Computed values

Eu₃O₄Br (Cmcm); DFT (r2SCAN); magnetization: 1.43 T
ScSr₂O₃F (P4/nmm); DFT (r2SCAN); band gap pressure coefficient: 40.5 meV/GPa; theoretical slope of Eg versus the natural logarithm of volume: -4.24 eV; theoretical volume deformation potential of the minimum direct band gap: -3.59 eV; inverse volume compressibility: 105 GPa
GaBeKBr₄ (P2₁/m); r2SCAN+rVV10 shifted to the HSE06 gap; direct optical absorption onset E_onset at 1 μm⁻¹: 4.88 eV; theoretical optical absorption onset relative to Eg: 0.24 eV; direct optical absorption onset E_onset at 10 μm⁻¹: 5.10 eV; direct-transition absorption coefficient α(589 nm): 0.00 per μm; photovoltaic efficiency limit of a 0.5 μm film from direct optical transitions: 0.0 %
LiTlN₂O₆ (C2/c); DFT (r2SCAN); mean Bader atomic volume of lithium: 3.4 Å3; mean Bader atomic volume of thallium: 28.0 Å3; mean Bader atomic volume of nitrogen: 5.6 Å3; mean Bader atomic volume of oxygen: 14.8 Å3
KCmTe2 (R-3m); r2SCAN+rVV10; closest curium–tellurium separation: 3.15 angstrom; nearest-neighbour bond length d(K–Te): 3.49 angstrom
LaAm₄O₁₀B₃ (Cm); DFT (r2SCAN); theoretical total gap width in the non-metallic spin channel: 4.60 eV
Pb2OSe (Pnma); DFT (r2SCAN); mean Bader atomic volume of lead: 27.1 Å3; mean Bader atomic volume of oxygen: 15.7 Å3; mean Bader atomic volume of selenium: 31.5 Å3
WPtCuO₆ (Pc); r2SCAN+U; net magnetic moment μ: 0.0 Bohr magnetons per atom
Pd₄Mg₂La₃ (C2/m); DFT (r2SCAN); E_form: -0.7 eV atom⁻¹
SnZnRh₂ (Fm3̄m); DFT (r2SCAN); average QTAIM charge of Rh: -0.65 e; average QTAIM charge of Zn: 0.52 e; average QTAIM charge of Sn: 0.78 e
NiZrP (P6₃/mmc); DFT (r2SCAN); Ni NQCC (absolute value): 0.545 MHz; highest zero-field quadrupole resonance frequency of the Ni nuclei: 0.273 MHz; P-site Vzz: 1.31 ×10²¹ V/m²; P-site field-gradient asymmetry parameter: 0.00
GaNb₃P₆O₂₄ (R3); hybrid DFT (HSE06); theoretical band gap: 4.6 eV